crystal  system  functional  remark  result
clean (110) surface of tungsten  reaction [C2H3O2]* + Ru(tmm)(CO)3 → [C2H3O2]Ru(tmm)(CO)2* + CO (Ru(tmm)(CO)3 = tricarbonyl(trimethylenemethane)ruthenium) at a full inhibitor layer of acetic acid (bound by AcOH → C2H3O2* + ½ H2; 7.4 per nm²), less one molecule per cell,, 1.48 nm² cell, gas at 10 Pa  transition-state theory on rev-vdW-DF2//r²SCAN+rVV10  not checked against measurements; a lower path may exist; an unconfirmed saddle; with estimated vibrations  log10 of the net rate per site in s⁻¹ at 150 °C, for this reaction in the absence of competing ones -27.0; log10 of the net rate per site in s⁻¹ at 250 °C, for this reaction in the absence of competing ones -22.5; log10 of the net rate per site in s⁻¹ at 350 °C, for this reaction in the absence of competing ones -19.4
clean (111) surface of platinum  MoO2Cl2 adsorbed on a full inhibitor layer of butanethiol (bound by BuSH → C4H9S* + ½ H2; 5.4 per nm²), 1.67 nm² cell  r²SCAN+rVV10  not checked against measurements  molecular ΔE_ads (negative for binding) -0.59 eV
a free-standing (100) film of 6 cation layers cut from polar orthorhombic (Pca21) HfO2  polar axis c, with 1 × (O replaced by 2 Cl) on each face per 25 Å² cell  r²SCAN on r²SCAN+rVV10 geometries  not checked against measurements  surface energy γ (mean of both faces, relative to the crystal and free HCl and H2O at 0 K) 1.2 J m⁻²; formation energy relative to bulk monoclinic P21/c and gas-phase HCl and H₂O at 0 K 374.9 meV per cation; relative energy of the parent bulk polymorph, referenced to bulk monoclinic P21/c 61.7 meV per cation; oxygen-to-chlorine substitution energy of the bare film per O replaced by 2 Cl (reactant HCl, byproduct H₂O, negative if favorable) -0.804 eV; absolute vacuum-level difference between the two surfaces 0.00 eV
H at an interstitial site in amorphous InGaZnO₄ formed by cooling at 3 K/ps  168-atom sample no. 2  r²SCAN + transition-state theory  a learned potential made the glass; the activation energy is too high, to judge by measurements  base-10 logarithm of the defect diffusivity in cm²/s at 100 °C in the +1 charge state -18.0; base-10 logarithm of the defect diffusivity in cm²/s at 200 °C in the +1 charge state -14.4; base-10 logarithm of the defect diffusivity in cm²/s at 300 °C in the +1 charge state -12.0; base-10 logarithm of the defect diffusivity in cm²/s at 400 °C in the +1 charge state -10.4